Computed values

bare W(110), surface W atom (bonded to 10 W, and to O of the adsorbate; level with the adsorbate-free surface's top heavy atom; one of 2 alike) beside reacted CO2 (split into CO (on W) and O (on W)), coverage 0.88 per nm² by PBEsol ΔSCF on r²SCAN+rVV10 geometries (remark: its lab check passed, but had no case like this; other products may be lower) => Fermi-referenced W 4f7/2 XPS binding energy calibrated to a single measured peak 31.31 eV, ΔEB(W 4f7/2) relative to the substrate line -0.08 eV